Calculated properties

We ran transition-state theory on rev-vdW-DF2//r2SCAN+rVV10 (no better than guessing on published processes) on the initial uptake of MoCl5 after the inhibitor aniline (100 Pa; a layer with a one-molecule gap in each cell wherever it stays) on bare Mo(110) versus α-cristobalite SiO2(101) with 4.9 single silanols per nm² (precursor at 10 Pa) (remark: this method missed its lab check on sticking probabilities; first steps on ideal surfaces, not a film's selectivity; this approach missed its lab check on selectivity; uptake on Mo(110) may be too high; uptake on hydroxylated cristobalite may be too high) and found that its log10 of the uptake rate on Mo(110) over that on hydroxylated cristobalite (250 °C) is 0.0, its log10 of the uptake rate on Mo(110) over that on hydroxylated cristobalite (400 °C) is 0.2 and its log10 of the uptake rate on Mo(110) over that on hydroxylated cristobalite (550 °C) is 0.8.